| Formula | Symmetry | Method | Static dielectric constant |
|---|---|---|---|
| Na3AlAs2 | Ibam, no. 72 | DFT (r2SCAN) | 15.1 |